Q: What does AK13 give for tetragonal barium titanium oxide (space group P4mm) (+5.4% [100]/[001] shear strain)?
A: The threshold energy for strong absorption (10 per micrometer) is 3.272 eV, the optical reflectance for 589 nm light is 18.01 %, the refractive index at 589 nm is 2.474, the Im(ñ) at 589 nm is 0.000, the refractive index at 193 nm is 2.069 and the Im(ñ) at 193 nm is 1.025.
As measured, unstrained BaTiO3 (P4mm) has a refractive index of 2.365 (at 546 nm).